DFT results

- (111) Br6 Cs2 Se1 surface in Fm-3m, 18.5 Å film: LDA CBM depth below vacuum 4.5 eV
- InGaSSe in R3m, sheet, 1 layer: PBE+D3 (remark: doubtful) ionization potential (IP) 6.3 eV